PBEsol+D3(BJ) run on AgInS2 (silver indium sulfide) (Pmn21, No. 31), (100) surface, 10.3 Å thick finished: ionization energy = 5.5 eV
DFT-r2SCAN run on clinocervantite (antimony tetroxide), (001) surface, 9.1 Å thick finished: calculated VBM–CBM gap = 0.0 eV; vs experiment: bulk SbO2 (phase not stated): optical gap 2.95 eV (UV spectroscopy)
DFT-r2SCAN run on La3CSb (P63/mmc), Pb substituting for Sb, 1 in 6 finished: a = 7.111 angstrom, c-axis length = 6.263 angstrom, average distance from the dopant site to its 12 nearest neighbors = 3.664 angstrom, relative change in volume per atom = 0.634 %
DFT-r2SCAN run on BiLaTe (P4/nmm, No. 129), selenium-for-tellurium substitution (Se_{Te}), 1 in every 8 substituted finished: a = 4.487 angstrom, c-axis length = 9.724 angstrom, average distance from the dopant site to its 5 nearest neighbors = 3.210 angstrom, relative change in volume per atom = -1.206 %
DFT-r2SCAN run on Au2NbV3 (Amm2, No. 38) finished: electronic density of states near the Fermi level (within about 0.4 eV) = 0.778 states/eV per atom, G_Hill = 58.17 GPa, isotropic Young's modulus in the Voigt–Reuss–Hill (VRH) scheme = 158.4 GPa, mixing enthalpy with respect to Fmmm Nb2Au and Fmmm V2Au = 17.06 meV per atom, ν (Hill average) = 0.361, polycrystalline P-wave velocity = 4.822 km s⁻¹
PET-OMat-S (machine-learned potential) run on Cu2HfP2 (P-3m1, No. 164), scandium-for-hafnium substitution (Sc_{Hf}), 1 in every 6 substituted finished: substitution energy = -0.5 eV
DFT-PBEsol run on V3Al (Pm-3n), Mo substituting for Al, 12.5% Mo finished: electronic density of states near the Fermi level (within about 0.4 eV) = 1.340 states/eV per atom, net spin magnetisation per cell = 0.000 Bohr magnetons, highest spin magnetic moment among all atomic sites = 0.000 Bohr magnetons
r2SCAN+SOC run on In9LaY2 (P4/mmm, No. 123) finished: electronic density of states near the Fermi level (within about 0.4 eV) = 0.422 states/eV per atom